First-principles data

HfSn3Se8 [Pm-3m], P = 4 GPa by PW91 → calculated bandgap 0.00 eV
InGa3Al2N6 [Cm] by HSE06@PBE → calculated bandgap 2.80 eV
Cd2PI [R3m], -1% biaxial strain in the (0001) plane by DFT (LDA) (remark: doubtful: the gap is so narrow that the bands may be crossed or inverted) → calculated bandgap 0.03 eV
cadmium selenide (CdSe) [P3_121], constrained to the HgSe lattice by HSEsol → calculated bandgap 0.79 eV; vs experiment: unstrained CdSe (phase not stated): band gap = 1.74 eV (direct, approximate)